compound, space group, method, remark, result
Li₄Co₃Ti₃Nb₂O₁₆, "Cm, No. 8", r2SCAN+U, without scattering by spins, "κph,a (300 K, r2SCAN+U BTE) 2.96 W/(m K); b-axis κL at room temperature from the phonon BTE with r2SCAN+U 3.87 W/(m K); lattice thermal conductivity along the c axis at room temperature (BTE, r2SCAN+U) 2.62 W/(m K); maximum directional κL at room temperature from the r2SCAN+U phonon Boltzmann transport equation 3.87 W/(m K); orientation-averaged κph at room temperature with all elements monoisotopic (Boltzmann transport, r2SCAN with a Hubbard U correction) 3.16 W/(m K)"
AuTaO₄, "P-1, No. 2", r2SCAN+U, -, "κph,a (300 K, r2SCAN+U BTE) 12.64 W/(m K); b-axis κL at room temperature from the phonon BTE with r2SCAN+U 16.90 W/(m K); lattice thermal conductivity along the c axis at room temperature (BTE, r2SCAN+U) 13.57 W/(m K); maximum directional κL at room temperature from the r2SCAN+U phonon Boltzmann transport equation 21.57 W/(m K); phonon mean free path at 50% cumulative lattice thermal conductivity at room temperature (BTE, r2SCAN+U) 101.2 nm; orientation-averaged κph at room temperature with all elements monoisotopic (Boltzmann transport, r2SCAN with a Hubbard U correction) 15.66 W/(m K)"
Ni2Ge3O8, C2/m, r2SCAN+U, without scattering by spins, "κph,a (300 K, r2SCAN+U BTE) 13.69 W/(m K); b-axis κL at room temperature from the phonon BTE with r2SCAN+U 18.98 W/(m K); lattice thermal conductivity along the c axis at room temperature (BTE, r2SCAN+U) 22.58 W/(m K); maximum directional κL at room temperature from the r2SCAN+U phonon Boltzmann transport equation 22.96 W/(m K); orientation-averaged κph at room temperature with all elements monoisotopic (Boltzmann transport, r2SCAN with a Hubbard U correction) 18.91 W/(m K)"
triclinic NiV₂O₆, -, r2SCAN+U, without scattering by spins, "κph,a (300 K, r2SCAN+U BTE) 6.22 W/(m K); b-axis κL at room temperature from the phonon BTE with r2SCAN+U 5.45 W/(m K); lattice thermal conductivity along the c axis at room temperature (BTE, r2SCAN+U) 5.91 W/(m K); maximum directional κL at room temperature from the r2SCAN+U phonon Boltzmann transport equation 6.81 W/(m K); orientation-averaged κph at room temperature with all elements monoisotopic (Boltzmann transport, r2SCAN with a Hubbard U correction) 5.81 W/(m K)"
CoP₂O₆, "C2/c, No. 15", r2SCAN+U, without scattering by spins, "κph,a (300 K, r2SCAN+U BTE) 1.36 W/(m K); b-axis κL at room temperature from the phonon BTE with r2SCAN+U 1.86 W/(m K); lattice thermal conductivity along the c axis at room temperature (BTE, r2SCAN+U) 1.45 W/(m K); maximum directional κL at room temperature from the r2SCAN+U phonon Boltzmann transport equation 1.86 W/(m K); orientation-averaged κph at room temperature with all elements monoisotopic (Boltzmann transport, r2SCAN with a Hubbard U correction) 1.58 W/(m K)"
namansilite (NaMnSi₂O₆), -, r2SCAN+U, without scattering by spins, "κph,a (300 K, r2SCAN+U BTE) 7.00 W/(m K); b-axis κL at room temperature from the phonon BTE with r2SCAN+U 7.34 W/(m K); lattice thermal conductivity along the c axis at room temperature (BTE, r2SCAN+U) 10.24 W/(m K); maximum directional κL at room temperature from the r2SCAN+U phonon Boltzmann transport equation 10.32 W/(m K); orientation-averaged κph at room temperature with all elements monoisotopic (Boltzmann transport, r2SCAN with a Hubbard U correction) 8.03 W/(m K)"
SrZnCr(PO₄)₂, "P-1, No. 2", r2SCAN+U, without scattering by spins, "κph,a (300 K, r2SCAN+U BTE) 1.94 W/(m K); b-axis κL at room temperature from the phonon BTE with r2SCAN+U 1.99 W/(m K); lattice thermal conductivity along the c axis at room temperature (BTE, r2SCAN+U) 1.78 W/(m K); maximum directional κL at room temperature from the r2SCAN+U phonon Boltzmann transport equation 2.29 W/(m K); orientation-averaged κph at room temperature with all elements monoisotopic (Boltzmann transport, r2SCAN with a Hubbard U correction) 1.90 W/(m K)"
brownmillerite-type Ca₂Cr₂O₅, -, r2SCAN+U, without scattering by spins, "κph,a (300 K, r2SCAN+U BTE) 3.55 W/(m K); b-axis κL at room temperature from the phonon BTE with r2SCAN+U 3.94 W/(m K); lattice thermal conductivity along the c axis at room temperature (BTE, r2SCAN+U) 3.58 W/(m K); maximum directional κL at room temperature from the r2SCAN+U phonon Boltzmann transport equation 3.94 W/(m K); orientation-averaged κph at room temperature with all elements monoisotopic (Boltzmann transport, r2SCAN with a Hubbard U correction) 3.70 W/(m K)"